DFT results

Ti3Pt (space group Pm-3n) was studied in DFT (PBEsol), where its λ_e-ph equals 0.756 and its mean free path l_e of conduction electrons at room temperature equals 1.852 nm.
orthorhombic Al5Sn (space group Cmmm) was studied in DFT (r2SCAN), where its λ_e-ph equals 0.648 and its mean free path l_e of conduction electrons at room temperature equals 12.19 nm.
Within DFT (r2SCAN), cubic RhCu7 (space group Fm-3m) is found to have a λ_e-ph of 0.147 and a mean free path l_e of conduction electrons at room temperature of 17.96 nm.
orthorhombic ordered Hf0.5Zr1.5CN (space group Pmmm) was studied in DFT (r2SCAN), where its λ_e-ph equals 0.480 and its mean free path l_e of conduction electrons at room temperature equals 8.801 nm.
monoclinic Ca2Li3Ga (space group Cm) was studied in DFT (r2SCAN), where its λ_e-ph equals 0.407 and its mean free path l_e of conduction electrons at room temperature equals 5.116 nm.
Within DFT (r2SCAN), MnP-type nickel monosilicide (space group Pnma) (uniaxial ε_[010] = +2.25%, ε_⊥ = 0) is found to have a λ_e-ph of 0.211 and a mean free path l_e of conduction electrons at room temperature of 15.14 nm.
Within DFT (r2SCAN), orthorhombic PdNi3Si4 (space group Amm2) ((100) in-plane biaxial strain of +2%, no out-of-plane cell relaxation) is found to have a λ_e-ph of 0.306 and a mean free path l_e of conduction electrons at room temperature of 10.55 nm.
Within DFT (r2SCAN), trigonal Ga4N3As (space group P3m1) (+1.5% (10-10) biaxial strain) is found to have a λ_e-ph of 0.247 and a mean free path l_e of conduction electrons at room temperature of 22.30 nm.
orthorhombic WMo2 (space group Cmme) (in the NbMo2 lattice) was studied in DFT (PBEsol), where its λ_e-ph equals 0.396 and its mean free path l_e of conduction electrons at room temperature equals 11.76 nm.
Y2AuCu (space group Amm2) was studied in DFT (r2SCAN), where its λ_e-ph equals 0.432 and its mean free path l_e of conduction electrons at room temperature equals 4.895 nm.
Within DFT (r2SCAN), cubic IrRhAl2 (space group Fm-3m) is found to have a λ_e-ph of 0.178 and a mean free path l_e of conduction electrons at room temperature of 61.28 nm.
cubic LaYOs4 (space group F-43m) was studied in DFT (PBEsol) (remark: doubtful), where its λ_e-ph equals 1.668 and its mean free path l_e of conduction electrons at room temperature equals 1.146 nm.
orthorhombic Y2AlSi2 (space group Immm) was studied in DFT (r2SCAN), where its λ_e-ph equals 0.399 and its mean free path l_e of conduction electrons at room temperature equals 7.374 nm.
orthorhombic TiGeSi (space group Cmmm) (in the WGeSi lattice) was studied in DFT (r2SCAN), where its λ_e-ph equals 0.781 and its mean free path l_e of conduction electrons at room temperature equals 3.321 nm.
Within DFT (PBEsol), rhombohedral HfNbC2 (space group R-3m) (+3% (11-20) biaxial strain) is found to have a λ_e-ph of 0.675 and a mean free path l_e of conduction electrons at room temperature of 4.458 nm.
Within DFT (PBEsol), cubic ordered Hf0.5Ti0.5Zn (space group Fm-3m) (remark: doubtful) is found to have a λ_e-ph of 0.079 and a mean free path l_e of conduction electrons at room temperature of 19.11 nm.
Within DFT (r2SCAN), orthorhombic Sc3Zr (space group Cmmm) (remark: doubtful) is found to have a λ_e-ph of 0.868 and a mean free path l_e of conduction electrons at room temperature of 1.301 nm.
monoclinic CaInGe (space group C2/m) was studied in DFT (r2SCAN), where its λ_e-ph equals 0.661 and its mean free path l_e of conduction electrons at room temperature equals 6.613 nm.
Within DFT (r2SCAN), orthorhombic ordered Ga0.25Al0.75 (space group Cmmm) is found to have a λ_e-ph of 0.527 and a mean free path l_e of conduction electrons at room temperature of 15.90 nm.
W (space group Im-3m) (+2.25% uniaxial strain along [110], other dimensions held) was studied in DFT (PBEsol), where its λ_e-ph equals 0.304 and its mean free path l_e of conduction electrons at room temperature equals 16.29 nm. In the lab, unstrained W (Im-3m) shows an electron–phonon coupling constant of 0.28 (by McMillan's formula).
orthorhombic Ti3Ru4Cu (space group Pmmm) was studied in DFT (r2SCAN), where its λ_e-ph equals 0.395 and its mean free path l_e of conduction electrons at room temperature equals 6.538 nm.
Within DFT (r2SCAN), monoclinic Ta2WCN2 (space group Pm) is found to have a λ_e-ph of 0.150 and a mean free path l_e of conduction electrons at room temperature of 22.43 nm.
ZrTiSi2 (space group Pmc21) was studied in DFT (PBEsol), where its λ_e-ph equals 0.134 and its mean free path l_e of conduction electrons at room temperature equals 14.53 nm.
orthorhombic BaCuSn (space group Imm2) (in the BaAgSn lattice) was studied in DFT (PBEsol) (remark: doubtful), where its λ_e-ph equals 0.287 and its mean free path l_e of conduction electrons at room temperature equals 10.15 nm.
Within DFT (r2SCAN), MgYScIn (space group F-43m) is found to have a λ_e-ph of 0.191 and a mean free path l_e of conduction electrons at room temperature of 6.987 nm.
ZrVC (space group C2/m) (on the lattice of ZrTiC) was studied in DFT (r2SCAN), where its λ_e-ph equals 0.580 and its mean free path l_e of conduction electrons at room temperature equals 2.304 nm.
Within DFT (PBEsol), IrNi3 (space group Pm-3m) is found to have a λ_e-ph of 0.281 and a mean free path l_e of conduction electrons at room temperature of 6.096 nm.
orthorhombic Ta2AuAl (space group Cmm2) (in the Ta2AuZn lattice) was studied in DFT (PBEsol) (remark: doubtful), where its λ_e-ph equals 0.393.
hexagonal SrPdAs (space group P6_3/mmc) was studied in DFT (r2SCAN) (remark: doubtful), where its λ_e-ph equals 0.582.
NbH (space group Cccm) was studied in DFT (r2SCAN), where its λ_e-ph equals 0.304 and its mean free path l_e of conduction electrons at room temperature equals 13.81 nm.
TaV2W2Mo (space group Amm2) (on the lattice of TaNb2W2Mo) was studied in DFT (PBEsol), where its λ_e-ph equals 0.565 and its mean free path l_e of conduction electrons at room temperature equals 5.615 nm.
Within DFT (r2SCAN), monoclinic TiRh2Al3 (space group Pm) is found to have a λ_e-ph of 0.405 and a mean free path l_e of conduction electrons at room temperature of 4.516 nm.